Tl3HfSb3Se8 in R-3m
functional: r²SCAN+rVV10
number of 5p electrons per antimony atom in filled states: 2.4
number of 4p electrons per selenium atom in filled states: 4.5
selenium 4p band centre (filled states only, valence band top at zero): -2.68 eV

Ni2Cu3Al3 in P-62m
functional: DFT-r2SCAN
number of 3d electrons per nickel atom in filled states: 9.0
DOS-weighted average of E − EF over occupied Ni 3d states: -2.33 eV
number of 3d electrons per copper atom in filled states: 9.7
DOS-weighted average of E − EF over occupied Cu 3d states: -3.35 eV
number of 3p electrons per aluminum atom in filled states: 2.6
DOS-weighted average of E − EF over occupied Al 3p states: -4.17 eV

TiV4Ir5 in Pmma
functional: DFT-r2SCAN
number of 3d electrons per titanium atom in filled states: 2.9
DOS-weighted average of E − EF over occupied Ti 3d states: -2.56 eV
number of 3d electrons per vanadium atom in filled states: 3.9
DOS-weighted average of E − EF over occupied V 3d states: -2.35 eV
number of 5d electrons per iridium atom in filled states: 7.9
DOS-weighted average of E − EF over occupied Ir 5d states: -3.66 eV

SnNi₉Cr₂ in #123
functional: DFT-r2SCAN
number of 3d electrons per chromium atom in filled states: 5.1
DOS-weighted average of E − EF over occupied Cr 3d states: -2.39 eV
number of 3d electrons per nickel atom in filled states: 8.9
DOS-weighted average of E − EF over occupied Ni 3d states: -2.01 eV
number of 5s electrons per tin atom in filled states: 1.4
DOS-weighted average of E − EF over occupied Sn 5s states: -8.74 eV

Cu₄BaSbP₂ in #123
functional: DFT-r2SCAN
number of 5p electrons per antimony atom in filled states: 3.9
DOS-weighted average of E − EF over occupied Sb 5p states: -3.59 eV
number of 3p electrons per phosphorus atom in filled states: 4.4
DOS-weighted average of E − EF over occupied P 3p states: -3.17 eV

AlZnPd₄Zr₂ in #164
functional: DFT-r2SCAN
number of 4d electrons per zirconium atom in filled states: 2.9
DOS-weighted average of E − EF over occupied Zr 4d states: -2.50 eV
number of 4d electrons per palladium atom in filled states: 9.3
DOS-weighted average of E − EF over occupied Pd 4d states: -3.79 eV
number of 3d electrons per zinc atom in filled states: 10
DOS-weighted average of E − EF over occupied Zn 3d states: -7.39 eV

PaScGe₂O₈ in #119
functional: DFT-r2SCAN
number of 3d electrons per scandium atom in filled states: 1.1
scandium 3d band centre (filled states only, valence band top at zero): -2.42 eV
number of 6d electrons per protactinium atom in filled states: 1.5
protactinium 6d band centre (filled states only, valence band top at zero): -3.22 eV
number of 5f electrons per protactinium atom in filled states: 1.4
protactinium 5f band centre (filled states only, valence band top at zero): -1.93 eV

copper germanate in #55
functional: r²SCAN+U
number of 3d electrons per copper atom in filled states: 9.2
copper 3d band centre (filled states only, valence band top at zero): -3.23 eV
number of 4s electrons per germanium atom in filled states: 0.5
germanium 4s band centre (filled states only, valence band top at zero): -7.93 eV
number of 4p electrons per germanium atom in filled states: 1.0
germanium 4p band centre (filled states only, valence band top at zero): -4.81 eV

Zn₂RuY₂ in #12
functional: DFT-r2SCAN
number of 4d electrons per yttrium atom in filled states: 2.2
DOS-weighted average of E − EF over occupied Y 4d states: -1.93 eV
number of 4d electrons per ruthenium atom in filled states: 7.8
DOS-weighted average of E − EF over occupied Ru 4d states: -1.87 eV
number of 3d electrons per zinc atom in filled states: 9.9
DOS-weighted average of E − EF over occupied Zn 3d states: -7.30 eV

Zn₅Cu₁₂Sr₂ in #166
functional: DFT-r2SCAN
number of 3d electrons per copper atom in filled states: 9.8
DOS-weighted average of E − EF over occupied Cu 3d states: -3.05 eV
number of 3d electrons per zinc atom in filled states: 10
DOS-weighted average of E − EF over occupied Zn 3d states: -7.68 eV

Ni₂CaO₄ in #2
functional: r²SCAN+U
number of 3d electrons per nickel atom in filled states: 8.1
nickel 3d band centre (filled states only, valence band top at zero): -3.54 eV
number of 2p electrons per oxygen atom in filled states: 5.1
oxygen 2p band centre (filled states only, valence band top at zero): -3.13 eV

CuPd₂Mg₃Y₃ in #189
functional: DFT-r2SCAN
number of 4d electrons per yttrium atom in filled states: 2.2
DOS-weighted average of E − EF over occupied Y 4d states: -1.92 eV
number of 4d electrons per palladium atom in filled states: 9.4
DOS-weighted average of E − EF over occupied Pd 4d states: -3.46 eV
number of 3d electrons per copper atom in filled states: 9.8
DOS-weighted average of E − EF over occupied Cu 3d states: -3.21 eV

calcium metavanadate in #162
functional: DFT-r2SCAN
number of 3d electrons per vanadium atom in filled states: 2.8
vanadium 3d band centre (filled states only, valence band top at zero): -3.54 eV
number of 2p electrons per oxygen atom in filled states: 4.8
oxygen 2p band centre (filled states only, valence band top at zero): -2.17 eV

NpAg₃Cs₄Br₁₂ in #229
functional: r²SCAN+U
number of 5p electrons per cesium atom in filled states: 6.0
DOS-weighted average of E − EF over occupied Cs 5p states: -7.71 eV
number of 4d electrons per silver atom in filled states: 9.8
DOS-weighted average of E − EF over occupied Ag 4d states: -2.95 eV
number of 6d electrons per neptunium atom in filled states: 2.3
number of 5f electrons per neptunium atom in filled states: 3.9

Sn₃MnV₁₂ in #47
functional: DFT-r2SCAN
number of 5p electrons per tin atom in filled states: 3.2
DOS-weighted average of E − EF over occupied Sn 5p states: -3.52 eV

ZrLaTe₃ in #12
functional: r²SCAN+rVV10
number of 5d electrons per lanthanum atom in filled states: 2.0
number of 4f electrons per lanthanum atom in filled states: 0.2
DOS-weighted average of E − EF over occupied La 4f states: -2.01 eV
number of 4d electrons per zirconium atom in filled states: 3.0
DOS-weighted average of E − EF over occupied Zr 4d states: -2.66 eV
number of 5s electrons per tellurium atom in filled states: 1.7